| Compound | Symmetry | Case | Method | Remark | Result |
|---|---|---|---|---|---|
| ordered Hf0.5Zr0.5O2 | Pc | N_i, total spin moment of 0 μB in the +3 charge state and 1 μB in the +2 charge state, with a metastable structure in the +3 charge state | HSE06 | such energies were too low in their lab check | vertical emission energy if radiative (electron capture at charge +3) 3.06 eV |
| single Mn adatom on the Al(110) surface | - | - | transition-state theory on PBEsol with r²SCAN+rVV10's prefactor | the same calculation in r2SCAN+rVV10 missed its lab check on barriers; the adatom is metastable, as it's lower once it enters or rearranges the surface | rate per path of hopping in the second easiest direction (25 °C) 1.9e-13 s⁻¹; rate per path of hopping in the second easiest direction (100 °C) 2.5e-08 s⁻¹; rate per path of hopping in the second easiest direction (250 °C) 0.016 s⁻¹; rate per path of hopping in the second easiest direction (400 °C) 28 s⁻¹ |